Computed values

Mg2VI6 in C2/m, sheet, 2 layers
functional: r2SCAN+rVV10
m_e*: 1.56 m_e

Sc4AgZn2Al(10-10) surface in R-3m, 5.5 Å thick layer
functional: DFT (PBEsol)
E_vac − E_F: 3.2 eV

K2CuP in Cmcm, neutral Cu-on-P antisite, 32-atom cell
functional: DD-RSH-CAM
calculated widest gap in the density of states around E_F: 0.897 eV
calculated E_gap (HOMO-LUMO): 0.514 eV

SrCaIr2Si2 in P4mm
functional: r2SCAN+rVV10
N(E) within ~0.4 eV of E_F: 0.442 states/eV per atom